Calculated properties

r2SCAN+rVV10 with HSE06 band edges run on rock-salt lanthanum monophosphide (Fm-3m), Zr-for-La substitution, at the allowed chemical potentials that minimize its formation energy finished: formation energy at the VBM for charge state +1 = 0.16 eV, formation energy at the VBM for charge state 0 = 0.29 eV